Formula; System; Method; Remark; Result
dissociation of adsorbed CH₂C(O)CHCCH into adsorbed CH₂CCHCCH and O on Al/Ir-terminated IrAl(110) with 11.7 preadsorbed Al atoms per nm²; A = 1.02 nm²; optB88-vdW//rev-vdW-DF2; "not checked against measurements; the surface itself rearranges; an adsorbed state may be short-lived"; reaction energy (each species adsorbed separately) -0.97 eV
amorphous-phase GeS₂; reaction S-S + H2 → S-H + H-S of one molecule with one S-S bond, 2-bond average, typical sites; PBE0-D3(BJ) on r²SCAN+rVV10 geometries; "the same calculation in r2SCAN+rVV10 missed its lab check on reaction energies; a learned potential made the glass; many such bonds gave no path; at some sites it includes a lasting rearrangement of the glass"; reaction energy (from the free gas and the empty glass, negative if favourable) -0.95 eV
CH₃CH(CH₃)OH* → CH₃CH(CH₃)O* + H* on Si/Ti-terminated Ti₅Si₃(0001); -; RPBE//rev-vdW-DF2; "not checked against measurements; the program warned about an electronic state"; reaction energy (each species adsorbed separately) -2.33 eV
the reaction Ni(tmeda)Cl2* + AlH(CH3)2* → Ni(tmeda)Cl* + AlH(CH3)2Cl* on Al-terminated Ni2Al3(10-11); tmeda: tetramethylethylenediamine; RPBE//rev-vdW-DF2; this method puts whole depositions too far uphill; reaction energy (each species adsorbed separately) -0.59 eV
Ge(110) with every top Ge atom bearing a single H; "etch step (*Ge)(*GeH)GeCl2 + Cl(g) → Ge-Cl-Ge, with the radical bridging the two atoms whose bond has parted (Cl• breaking the Ge-Ge chain bond; once the site has reacted with 1 HCl), cell area 1.36 nm²"; r²SCAN+rVV10; "not checked against measurements; other bonds change too; without the halogen atom's spin-orbit coupling"; reaction energy (from the separated reactants to the product) -2.25 eV
amorphous-phase ZnSnO₃; reaction Zn-O + H2O → Zn-OH + H-O of one molecule with one Zn-O bond, lowest of all such bonds tested; rev-vdW-DF2 on r²SCAN+rVV10 geometries; "the same calculation in r2SCAN+rVV10 missed its lab check on reaction energies; a learned potential made the glass; the search is unsure in glasses with a metal; the attacked bond doesn't fully break"; reaction energy (from the free gas and the empty glass, negative if favourable) -0.20 eV
reaction tmeda* → CH3N(CH3)CH2CHN(CH3)CH3* + H* on Al-terminated NiAl(100); tmeda: tetramethylethylenediamine; rev-vdW-DF2; not checked against measurements; reaction energy (each species adsorbed separately) -0.69 eV
low-cristobalite SiO₂(101) carrying 4.9 single (Q³) SiOH groups per 100 Å²; "reaction O-SiH2(NHtBu)* + O → O-SiH(NHtBu)* + OH (hydrogen abstraction by a radical; following O-H* + SiH2(NHtBu)2 → O-SiH2(NHtBu)* + tBuNH2; the grafted Si is bonded to one O of the surface), simulation cell of area 1.63 nm²"; r²SCAN+rVV10; not checked against measurements; "reaction energy (from the separated reactants to the separated products) -0.67 eV; reaction energy (from the separated reactants to the adsorbed products, before desorption) -0.89 eV; desorption energy of the gaseous product 0.22 eV"
dissociation of adsorbed Al(C₂H₅)₃Br into Al(C₂H₅)₃* and Br* on Al-terminated ZrAl₃(110) (D0₂₃ structure); -; optB88-vdW//rev-vdW-DF2; this method puts whole depositions too far uphill; reaction energy (each species adsorbed separately) -0.42 eV
dissociation of adsorbed H₂ into 2 adsorbed H on Ir(111) precovered with 2.5 N,N'-dimethylacetamidinate per nm²; 1.61 nm² cell, Me-amd: N,N'-dimethylacetamidinate; r²SCAN+rVV10//rev-vdW-DF2; not checked against measurements; reaction energy (each species adsorbed separately) -1.13 eV
conversion of adsorbed CH₃CH₂OH to adsorbed CH₃CHOH plus adsorbed hydrogen on Ru(0001) covered beforehand by 1.3 hfac per nm²; 1.59 nm² cell, hfac: hexafluoroacetylacetonate; optB88-vdW//rev-vdW-DF2; not checked against measurements; reaction energy (each species adsorbed separately) 0.19 eV
bare β-Ga2O3(010); reaction TiCl4 → TiCl3* + Cl* (dissociative adsorption), 1.37 nm² cell; rev-vdW-DF2//r²SCAN+rVV10; "not checked against measurements; other bonds change too"; reaction energy (from the separated reactants to the product) -3.38 eV
monoclinic HfO₂(1̄11) hydroxylated to 2.3 terminal OH/nm² and 2.3 bridging OH/nm²; "reaction O-SiH(NMe2)2* + H2O → O-SiH(NMe2)(OH)* + HNMe2 (co-reactant's ligand exchange; following O-H* + SiH(NMe2)3 → O-SiH(NMe2)2* + HNMe2; the grafted Si is bonded to one O of the surface), simulation cell of area 1.31 nm²"; RPBE//r²SCAN+rVV10; "not checked against measurements; the by-product is still bonded"; reaction energy (from the separated reactants to the adsorbed products, before desorption) 0.12 eV
clean AlN(112̄0) slab; "reaction Zn(C2H5)2(g) → ZnC2H5* + C2H5* (dissociative adsorption; ZnC2H5 goes to the N atom and C2H5 to the Al atom) at two bonded surface atoms (bare Al and bare N), simulation cell of area 1.07 nm²"; rev-vdW-DF2//r²SCAN+rVV10; "not checked against measurements; the path is probably at a poor site"; reaction energy (from the separated reactants to the product) -1.58 eV
amorphous GeSe; reaction Ge-Se + H2 → Ge-H + H-Se of one molecule with one Ge-Se bond, at one 2.52 Å bond picked as typical, with the attacked Ge bonded to 3 Se, and the leaving Se to 2 Ge at an angle of 109° to the bond; rev-vdW-DF2 on r²SCAN+rVV10 geometries; "the same calculation in r2SCAN+rVV10 missed its lab check on reaction energies; a learned potential made the glass; the attacked bond doesn't fully break; includes a lasting rearrangement of the glass"; reaction energy (from the free gas and the empty glass, negative if favourable) 1.21 eV
elementary step SiH₄(ads) → SiH₃(ads) + H(ads) on PF₃-precovered (2.9 nm⁻²) δ-Ni₂Si(100) with Ni termination, indexed in the b < a < c setting; A = 1.05 nm²; r²SCAN+rVV10//rev-vdW-DF2; "not checked against measurements; the layer rearranges into a higher form than its reference, and a lower one may exist"; reaction energy (each species adsorbed separately) -0.30 eV
the reaction CH2CHCH2* → CH2CHCH* + H* on Co/Si-terminated CoSi2(110); -; optB88-vdW//rev-vdW-DF2; not checked against measurements; reaction energy (each species adsorbed separately) -0.17 eV
α-Al₂O₃(0001) slab with a fluorinated surface holding 15.3 F per nm²; "ligand transfer F* + SiCl4 → Cl* + SiFCl3, which hands Cl to a top Al atom (originally bonded to 3 O and 3 F; already with 2 Cl in place of as many F), cell area 1.37 nm²"; r²SCAN+rVV10; "not checked against measurements; a surface atom is also pulled from its site"; reaction energy (from the separated reactants to the adsorbed products, before desorption) 1.31 eV
amorphous Si2N2O with 1.7 NH2, 3.4 OH and 3.4 NH per nm²; reaction NH2* + MeOH → OMe* + NH3 (surface group's replacement), simulation cell of area 1.18 nm²; r²SCAN+rVV10; "not checked against measurements; its edge-sharing tetrahedra may be unusually reactive; one patch of a glass that a learned potential made"; "reaction energy (from the separated reactants to the separated products) -0.38 eV; reaction energy (from the separated reactants to the adsorbed products, before desorption) -0.72 eV; desorption energy of the gaseous product 0.34 eV"
cyclo[CH(CH₃)CH₂CH₂CH₂CH₂]* → cyclo[C(CH₃)CH₂CH₂CH₂CH₂]* + H* on Rh(100); -; optB88-vdW//rev-vdW-DF2; not checked against measurements; reaction energy (each species adsorbed separately) 0.07 eV
the reaction Al(CH3CH(CH2)CH3)2(acac)* → Al(CH3CH(CH2)CH3)(acac)* + CH3CH(CH2)CH3* on Al/Ru-terminated RuAl(110); acac: acetylacetonate; rev-vdW-DF2; this method puts whole depositions too far uphill; reaction energy (each species adsorbed separately) -0.64 eV
reaction Al(CH3CH(CH2)CH3)2(hfac)* → Al(CH3CH(CH2)CH3)2* + hfac* on Al/Cu-terminated θ-CuAl2(101); hfac: hexafluoroacetylacetonate; optB88-vdW//rev-vdW-DF2; "this method puts whole depositions too far uphill; the surface itself rearranges"; reaction energy (each species adsorbed separately) 0.49 eV
β-Si3N4(0001) with 6.0 OH and 6.0 NH per nm²; "etch step (*N)2SiF2 + HCl(g) → (*N)SiClF2 + *NH (HCl breaking the Si-N back bond; once the site has reacted with 1 HF; the site also has a dative bond to *NH2), 1.50 nm² cell"; rev-vdW-DF2//r²SCAN+rVV10; "not checked against measurements; other bonds change too; the surface is metastable, as it has a lower form"; reaction energy (from the separated reactants to the product, at the best site found) -1.12 eV
adsorbed CHCOH → adsorbed CCOH + adsorbed H on η2-CuAl(001) with Al/Cu termination, lattice axes labelled so that b < c < a; -; r²SCAN+rVV10//rev-vdW-DF2; not checked against measurements; reaction energy (each species adsorbed separately) 0.39 eV